amorphous InGaZnO4, O atom (of a hydroxyl; neighbours Zn at 1.97 Å (which has 4 O), Zn at 2.05 Å (5 O); H at 0.965 Å; 0.96 Å from the defect) at interstitial H (charge -1; as a hydroxyl; nearest metals Zn at 2.3 Å, Zn at 2.5 Å, Ga at 2.6 Å, Zn at 2.6 Å and Ga at 2.7 Å)
functional: r2SCAN meta-GGA
remark: such values missed their lab check; a learned potential made the glass; metals trap two of the electrons, and in HSE06 such forms are almost never as stable as charge +1
¹⁷O C_Q: -6.88 MHz
asymmetry ηQ of the quadrupole coupling tensor: 0.80